At the PET-MAD-S 1.6 (machine-learned potential) level, Ruddlesden-Popper Ba3Zr2S7 (No. 139) (-1.6% biaxial strain in the (001) plane) shows an E(ε) − E(0) of 6.271 meV/atom and a mean in-plane normal stress in the tension-positive convention of -2.415 GPa.

According to DFT (r2SCAN), Ge3Si5 (No. 35) (+1.6% uniaxial strain along [010], other dimensions held) has an E(ε) − E(0) of 2.877 meV/atom and a uniaxial tensile stress (negative in compression) of 2.816 GPa.

At the PET-OMAD-S (machine-learned potential) level, GeSi5 (P3m1) (+1% uniaxial strain along [0001]) shows an E(ε) − E(0) of 0.992 meV/atom and a uniaxial tensile stress (negative in compression) of 1.513 GPa.

According to DFT-PBE, Ta3NbC4 (No. 65) (+3% uniaxial strain along [001]) (remark: doubtful) has an E(ε) − E(0) of 14.92 meV/atom.

At the PET-OMat-S (machine-learned potential) level, GeSc2Se2Te2 (No. 119) (+1.6% biaxial strain in the (001) plane) shows an E(ε) − E(0) of 5.753 meV/atom and a mean in-plane normal stress in the tension-positive convention of 2.056 GPa.

According to PET-OMAD-S (machine-learned potential), Ga4Al2P5As (No. 25) (-0.5% uniaxial strain along [010]) has an E(ε) − E(0) of 0.184 meV/atom and a uniaxial tensile stress (negative in compression) of -0.574 GPa.

According to PET-MAD-S 1.6 (machine-learned potential), Cd3Se2Te (No. 156) (+1.2% shear strain between [1-100] and [11-20]) has an E(ε) − E(0) of 0.182 meV/atom and a shear stress of 0.184 GPa.

According to GFN1-xTB (tight binding), SnGe2 (No. 187) (+1% biaxial strain in the (0001) plane) has an E(ε) − E(0) of 1.775 meV/atom and a mean in-plane normal stress in the tension-positive convention of 1.143 GPa.

According to DFT-PBEsol, In2NP (Pmc21) (-2% uniaxial strain along [100]) has an E(ε) − E(0) of 2.901 meV/atom and a uniaxial tensile stress (negative in compression) of -2.337 GPa.

According to DFT (LDA), W2MoO9 (No. 65) (-3% biaxial strain in the (010) plane) has an E(ε) − E(0) of 46.90 meV/atom and a mean in-plane normal stress in the tension-positive convention of -18.02 GPa.

At the DFT (r2SCAN) level, t-LaNbO4 (+1.5% biaxial strain in the (001) plane) shows an E(ε) − E(0) of 4.808 meV/atom and a mean in-plane normal stress in the tension-positive convention of 3.531 GPa.

According to DFT-PBE, Rb3Na2Br5 (I4/mmm) (+3% biaxial strain in the (001) plane) has an E(ε) − E(0) of 5.908 meV/atom and a mean in-plane normal stress in the tension-positive convention of 0.764 GPa.

According to MACE-MPA-0 (machine-learned potential), HfZrO4 (P-4m2) (-1.5% biaxial strain in the (001) plane) has an E(ε) − E(0) of 8.956 meV/atom and a mean in-plane normal stress in the tension-positive convention of -8.455 GPa.

According to PET-OMat-S (machine-learned potential), TaWCN (Pmm2) (+3% uniaxial strain along [001], other dimensions held) has an E(ε) − E(0) of 18.72 meV/atom and a uniaxial tensile stress (negative in compression) of 18.02 GPa.

At the PET-OMAD-S+D3(BJ) (machine-learned potential) level, theta-Al2O3 (+3% uniaxial strain along [010]) shows an E(ε) − E(0) of 8.635 meV/atom and a uniaxial tensile stress (negative in compression) of 9.650 GPa.

At the DFT-PBEsol level, CaMoO3 (Cmcm) (-3% biaxial strain in the (001) plane) (remark: doubtful) shows an E(ε) − E(0) of 24.81 meV/atom.

At the PET-OMAD-S (machine-learned potential) level, A-La2O3 (-1.6% biaxial strain in the (0001) plane) (remark: doubtful: it relaxed to a cell whose proportions differ from the given one's by over 8%) shows an E(ε) − E(0) of 4.085 meV/atom and a mean in-plane normal stress in the tension-positive convention of -1.575 GPa.

At the PET-OMat-S (machine-learned potential) level, FeB-type TiSi (-2.25% biaxial strain in the (001) plane, other dimensions held) shows an E(ε) − E(0) of 17.39 meV/atom and a mean in-plane normal stress in the tension-positive convention of -8.712 GPa.

At the SevenNet-l3i5 (machine-learned potential) level, GeSiO2S2 (No. 5) (+1.5% shear strain between [010] and [100]) shows an E(ε) − E(0) of 0.481 meV/atom and a shear stress of 0.524 GPa.

According to SevenNet-l3i5 (machine-learned potential), TiTa2Nb2N5 (C2/m) (+1% biaxial strain in the (001) plane, other dimensions held) has an E(ε) − E(0) of 4.475 meV/atom and a mean in-plane normal stress in the tension-positive convention of 6.587 GPa.

At the Stillinger-Weber (force field) level, CdZnSe2 (No. 160) (+1% biaxial strain in the (0001) plane) shows an E(ε) − E(0) of 2.023 meV/atom and a mean in-plane normal stress in the tension-positive convention of 1.276 GPa.

At the MACE-MPA-0 (machine-learned potential) level, Fe3CoB2 (No. 42) (+0.8% uniaxial strain along [010]) shows an E(ε) − E(0) of 0.647 meV/atom and a uniaxial tensile stress (negative in compression) of 2.901 GPa.

According to DFT-PBE, GeSi3O8 (No. 10) (-3.6% uniaxial strain along [100]) has an E(ε) − E(0) of 9.766 meV/atom and a uniaxial tensile stress (negative in compression) of -10.07 GPa.

At the PBE+D3(BJ) level, NbMoS4 (No. 164) (+1.6% biaxial strain in the (0001) plane, other dimensions held) shows an E(ε) − E(0) of 6.865 meV/atom and a mean in-plane normal stress in the tension-positive convention of 3.969 GPa.